Compound  Space group  Functional  net magnetic moment μ [Bohr magnetons per atom]
Co2(TeO3)F2  Pnma, orthorhombic  r2SCAN+U  0.00
barium copper fluoride Ba2CuF6  C2/m, monoclinic  r2SCAN+U  0.00
Zr4FeAg intermetallic  P4/mcc, tetragonal  r²SCAN  0.00
potassium plutonium vanadium oxide KPuV2O8  C2/m, monoclinic  r2SCAN+U  0.25